Simulation summary

[DFT-r2SCAN] Ti₄ZnInO₂ (P6̄m2, no. 187), neutral titanium-on-indium antisite, 32-atom simulation cell: average outward movement of the atoms coordinating the defect site = -0.005 Å, maximum host-atom displacement = 0.088 Å
[DFT-r2SCAN] SnSi3C (R3m), neutral Si vacancy (site 1 of 6), 40-atom cell: average outward movement of the atoms coordinating the defect site = 0.260 Å, maximum host-atom displacement = 0.440 Å
[DFT-PBEsol] TaRu₃Co₂Al₄ (Amm2, no. 38), neutral ruthenium vacancy (next to 4 Al, 2 Co, 4 Ru and 4 Ta), 40-atom simulation cell: average outward movement of the atoms coordinating the defect site = -0.033 Å, maximum host-atom displacement = 0.092 Å
[DFT-r2SCAN] V3Mo2 (R-3m), neutral V-on-Mo antisite, 35-atom cell: average outward movement of the atoms coordinating the defect site = -0.006 Å, maximum host-atom displacement = 0.028 Å
[DFT-r2SCAN] YScAsSe (R3m, no. 160), neutral scandium vacancy, 28-atom simulation cell: average outward movement of the atoms coordinating the defect site = 0.054 Å, maximum host-atom displacement = 0.134 Å
[DFT-r2SCAN] Ca2Cu3InGa4 (P-4m2), neutral Ga-on-Ca antisite, 30-atom cell: average outward movement of the atoms coordinating the defect site = -0.082 Å, maximum host-atom displacement = 2.187 Å
[DFT-r2SCAN] TaW₅Mo₂ (I4/mmm, no. 139), neutral molybdenum-on-tungsten antisite (next to 8 W), 32-atom simulation cell: average outward movement of the atoms coordinating the defect site = -0.003 Å, maximum host-atom displacement = 0.003 Å
[DFT-r2SCAN] Cd₆ZnS₂Se₅ (R3m, no. 160), neutral zinc-on-cadmium antisite (site 1 of 6), 42-atom simulation cell: average outward movement of the atoms coordinating the defect site = -0.161 Å, maximum host-atom displacement = 0.197 Å
[DFT-r2SCAN] Cs₅H₄Br (C2/m, no. 12), neutral hydrogen vacancy (site 2 of 2), 30-atom simulation cell: average outward movement of the atoms coordinating the defect site = 0.155 Å, maximum host-atom displacement = 0.242 Å
[DFT-r2SCAN] Ti₅Ta₅Si₆ (Amm2, no. 38), neutral titanium-on-tantalum antisite (next to 5 Si, 4 Ta and 6 Ti), 32-atom simulation cell: average outward movement of the atoms coordinating the defect site = 0.004 Å, maximum host-atom displacement = 0.060 Å
[DFT-r2SCAN] ordered Cd₀.₈₇₅Hg₀.₁₂₅Se₀.₈₇₅Te₀.₁₂₅ (Cm, no. 8), neutral cadmium vacancy (site 1 of 7), 32-atom simulation cell: average outward movement of the atoms coordinating the defect site = -0.184 Å, maximum host-atom displacement = 0.359 Å
[DFT-PBEsol] CrPd₄Au₄ (I4/mmm, no. 139), neutral chromium-on-palladium antisite, 27-atom simulation cell (remark: not the ground state): average outward movement of the atoms coordinating the defect site = -0.014 Å, maximum host-atom displacement = 0.127 Å
[DFT-r2SCAN] MgGaAlO₄ (C2/m, no. 12), neutral oxygen vacancy (next to 3 Ga and 2 Mg), 42-atom simulation cell: average outward movement of the atoms coordinating the defect site = -0.018 Å, maximum host-atom displacement = 0.262 Å
[r2SCAN+rVV10] W3MoS3Te5 (P1), neutral S vacancy (site 1 of 3), 24-atom cell: average outward movement of the atoms coordinating the defect site = -0.064 Å, maximum host-atom displacement = 0.126 Å
[DFT-r2SCAN] Sr₃Pd₆Bi₂Sb (P3̄m1, no. 164), neutral palladium vacancy, 36-atom simulation cell: average outward movement of the atoms coordinating the defect site = -0.006 Å, maximum host-atom displacement = 0.168 Å
[DFT-r2SCAN] Mo₂AsS₂ (P1̄, no. 2), neutral arsenic vacancy, 30-atom simulation cell: average outward movement of the atoms coordinating the defect site = 0.061 Å, maximum host-atom displacement = 0.123 Å